wz-AlN:Be,Hf with 4.17% Be and 4.17% Hf as percentages of all cation sites (stress-free, one quasi-random Al44Be2Hf2N48 cell, lowest unconstrained path found for polarization reversal in 48 formula units) was studied in HSE06 on r²SCAN+rVV10 geometries, where its theoretical band gap E_g (at the transition state) equals 4.8 eV.